Simulation summary

Formula, Symmetry, Case, Method, Result
hexagonal CoFe, "P-6m2, No. 187", "Ru-on-Fe substitution (Ru_Fe), 1 in every 18 substituted", DFT-r2SCAN, density of states within about 0.4 eV of the Fermi energy 0.988 states/eV per atom; spin polarisation in the vicinity of the Fermi level -70.37 %; maximum site-projected spin moment 2.828 μB
hexagonal NbFeB₄, "P6/mmm, No. 191", "neutral Fe vacancy (V_Fe), cell size N_atoms = 24", DFT-HSE06, density of states within about 0.4 eV of the Fermi energy 0.210 states/eV per atom
hexagonal PdMoP₂, "P6₃/mmc, No. 194", "neutral interstitial P (Pᵢ), cell size N_atoms = 32", DFT-PBEsol, density of states within about 0.4 eV of the Fermi energy 0.356 states/eV per atom
rhombohedral Ag₅In, "R32, No. 155", -, DFT (LDA), density of states within about 0.4 eV of the Fermi energy 0.266 states/eV per atom